Simulation summary

At the r2SCAN + Boltzmann transport with a constant mean free path level, CaCu9Cd2 (P4/mbm, tetragonal) (r2SCAN-relaxed structure) (remark: this method missed its lab check) shows a n_H(295 K) from the magnitude of the mean Hall coefficient of 5.71 ×10²² cm⁻³ and a μ_H(295 K) per nm of mean free path of 0.983 cm² V⁻¹ s⁻¹.